Computed values

1. (1 1 0) Ni(BF4)F surface (space group C2/c), F termination above B, F and F, from the bulk band edges: r2SCAN+U electron affinity 5.07 eV
2. (0 0 1) La2AuSn2 surface (space group C2/m), La termination above Sn: DFT (r2SCAN) work function 3.10 eV
3. NiRhBO5 (space group Cc): DFT (r2SCAN) volume 9.5 Å³ per atom
4. zinc-blende GeSi (space group F-43m), interstitial Ta: r2SCAN with HSE06 band edges unpaired electrons (charge 0) 1, unpaired electrons (charge -1) 0.00
5. (3 0 -1) N-niobium(V) oxide surface, O termination above NbO2: DFT (r2SCAN) outer atoms move out from slab middle (O) 0.20 Å
6. Te2O3F2 (space group P-1), S-on-F substitution, crystallographic site 2i, (x, y, z) = (0.18, 0.46, 0.71): hybrid DFT (HSE06) (remark: further charges may be stable) transition level above valence band (+3/+1) 1.51 eV, transition level below conduction band (+3/+1) 3.15 eV, transition level above valence band (+1/0) 1.66 eV, transition level below conduction band (+1/0) 3.00 eV, transition level above valence band (0/-1) 1.76 eV, transition level below conduction band (0/-1) 2.90 eV
7. (0 0 1) Cu2CdSiS4 surface (space group I-42m), half a layer of Cu termination above 2 S, from the bulk band edges: hybrid DFT (HSE06) electron affinity 3.32 eV
8. CdBeS2 (space group Pna21), S-on-Cd antisite: r2SCAN with HSE06 band edges unpaired electrons (charge +2) 0.00, unpaired electrons (charge +1) 1, unpaired electrons (charge 0) 0.00, unpaired electrons (charge -1) 1, unpaired electrons (charge -2) 0.00
9. hafnium silicate (space group I41/amd), complex of a Si-on-Hf antisite and a Hf-site vacancy: hybrid DFT (HSE06) (remark: the host may rearrange around Si_Hf–v_Hf(+2); the host may rearrange around v_Hf(+2)) binding energy (positive if they attract) (Si_Hf(0) + v_Hf(+2) → Si_Hf–v_Hf(+2)) 1.90 eV
10. Bi0.429Sb3.571GeTe7 (space group P-3m1), random alloy: hybrid DFT (HSE06) computed gap bowing -0.11 eV
11. CdGe0.75Si0.25P2 (space group I-42d), random alloy: DFT (r2SCAN) mixing energy 0.9 meV/atom, interaction parameter 0.019 eV per shared site, density 4.42 g/cm³, volume above Vegard's law 0.0 %
12. MnFeF5 (space group C2/c), (10-2) surface, ending in F over MnFeF3: r2SCAN+U outer atoms move out from slab middle (F) -0.17 Å
13. huntite-type neodymium gallium borate, Co-on-Ga substitution: hybrid DFT (HSE06) (remark: 4f levels left out) transition level above valence band (+1/0) 0.51 eV, transition level below conduction band (+1/0) 6.13 eV, transition level above valence band (0/-1) 2.29 eV, transition level below conduction band (0/-1) 4.35 eV, transition level above valence band (-1/-2) 6.18 eV, transition level below conduction band (-1/-2) 0.46 eV
14. (0 0 1) CuInSiTe4 surface (space group I-4), half a layer of Si termination above 2 Te, from the bulk band edges: r2SCAN+rVV10 electron affinity 4.01 eV
15. (0 0 1) Co4Ir5 surface (space group Immm), Co2Ir termination above Co2Ir: DFT (r2SCAN) work function 4.57 eV
16. Ga2SbSe4 (space group P4/nnc), F-on-Se substitution: hybrid DFT (HSE06) transition level above valence band (+1/-1) 1.66 eV, transition level below conduction band (+1/-1) 0.82 eV